Calculations on Sr3Ag4Sn7 (space group C2/m) with r²SCAN yield a ρλ product along the least favorable axis of 41.2 ×10⁻¹⁶ Ω m².
Calculations on CaFeRuGe2 (space group I-4m2) with r²SCAN yield a compression modulus of 106 GPa.
With r²SCAN, we obtain for SnP3O9 (space group P-6c2) a formation energy of -2.1 eV/atom.
With r²SCAN, we obtain for Ni6InP (space group R-3m) a fractional change in magnetic moment per fractional change in volume of 11.3 and a B of 179 GPa.
With r²SCAN, we obtain for Y2Zn5Ge (space group Cmcm) a principal EFG component Vzz at the Ge site of -2.90 ×10²¹ V/m², an EFG asymmetry (Ge) of 0.29, a modulus of the germanium nuclear quadrupole coupling e²Qq/h of 13.8 MHz and a highest pure quadrupole resonance frequency of germanium of 2.28 MHz.
With r²SCAN, we obtain for CaNiAs2 (space group Cmcm) an absorption cross section per unit volume of a small sphere in water from 400 to 700 nm of 20 μm²/μm³ and an absorption cross section per unit volume of a small sphere in water from 700 to 1350 nm of 7.2 μm²/μm³.
With r²SCAN, we obtain for BaRh6B4 (space group P6/mmm) a width of the hyperbolic region of 0.00 eV and an interband ε2 averaged over 800–2500 nm of 19.
Calculations on TiIrGe (space group Ima2) with r²SCAN yield a n(Ge 4p) per atom summed over filled states of 3.1 and a DOS-weighted average of E − EF over occupied Ge 4p states of -4.47 eV.
Calculations on Rb3LiNp2Se6 (space group C2/m) with r2SCAN+rVV10 yield a largest sphere-integrated spin magnetic moment of 3.05 Bohr magnetons.
Calculations on C12H14Cl2N2OSZn (space group P-1) with r2SCAN+rVV10 yield a principal EFG component Vzz at the Zn site of 4.73 ×10²¹ V/m², an EFG asymmetry (Zn) of 0.66, a modulus of the zinc nuclear quadrupole coupling e²Qq/h of 13.9 MHz, a highest pure quadrupole resonance frequency of zinc of 3.90 MHz, a principal EFG component Vzz at the O site of 16.9 ×10²¹ V/m² and an EFG asymmetry (O) of 0.09.
Calculations on Mg4Ag (space group R-3m) with r²SCAN yield a width of the hyperbolic region of 0.00 eV and an interband ε2 averaged over 800–2500 nm of 55.
With HSE06, we obtain for FeGaRuO6 (space group P-31c) a computed band gap in one spin channel of 1.64 eV.
With r²SCAN, we obtain for TmMoO4Br (space group P-1) a formation energy of -2.7 eV/atom.
With r2SCAN+rVV10, we obtain for In3BiSe (space group P21/m) an average In Bader charge of 0.43 e, an average Bi Bader charge of -0.37 e and an average Se Bader charge of -0.92 e.
Calculations on K4Ta2O7 (space group C2/m) with r²SCAN yield a mean atomic volume of 20 A^3/atom.
With r2SCAN+rVV10, we obtain for C22H18CdN8O8 (space group P-1) a n(Cd 4d) per atom summed over filled states of 10, a VBM-referenced center of mass of the occupied Cd 4d partial DOS of -6.49 eV, a n(C 2p) per atom summed over filled states of 2.7, a VBM-referenced center of mass of the occupied C 2p partial DOS of -5.07 eV, a n(O 2p) per atom summed over filled states of 4.5 and a VBM-referenced center of mass of the occupied O 2p partial DOS of -3.13 eV.